PET-MAD-S 1.6 (machine-learned potential) run on SrLa [P-6m2] finished: volume = 42.6 Å³ per atom
PET-OMAD-S (machine-learned potential) run on CaPbS2 [R-3m] finished: volume = 24.2 Å³ per atom